Simulation summary

amorphous SiBCN containing 8 atomic percent hydrogen (modeled as Si28B24N54C8H10), reaction B-C + NH3 → B-NH2 + H-C of one molecule with one B-C bond, at one 1.55 Å bond picked as typical, with the attacked B bonded to 2 N and 1 C, and the leaving C to 2 B and 2 Si at angles of 99°, 111° and 118° to the bond, at the transition state by r2SCAN+rVV10 (remark: the glass is a bond-switching model) → atoms-in-molecules (AIM) charge on the B undergoing attack 2.26 e, Bader charge of the leaving carbon -2.45 e, Bader charge on the N atom of the molecule -1.55 e, Bader effective charge of the H atom that undergoes transfer 0.31 e